First-principles data

fluorinated monoclinic HfO2(-111), with 18.3 F per nm², recoil ejection of HfF from the surface, kick along the outward normal to the group HfF as a whole with ligands that it shared with its neighbours, which has 3 Hf-O, 3 Hf-F and 1 F-Hf bonds to the surface and whose Hf lies 2.23 Å below the highest atom, 1.31 nm² cell at 0 K
functional: HSE06 on r2SCAN geometries
remark: not checked against measurements
frozen-atom removal energy (to take neutral HfF far away with every atom frozen): 19.04 eV